DFT results

With r2SCAN, we obtain for TiGaSn (Cmmm) a magnetic moment of 0.0 μ_B/atom.
Calculations on the (01-12) surface of CaMg8Tc(CN2)10 (P-3m1) with r2SCAN yield a surface formation energy of 0.8 J/m2.